Computed values

Formula & Symmetry & Theory & Remark & ΔH_mix relative to AgTlSSe (I212121) and NaTlSSe (I212121) [meV atom⁻¹] \\
\hline
NaAgTl₂S₂Se₂ & C2 & HSE06 & doubtful: the cell and its end members may not have kept one structure & 3.149 \\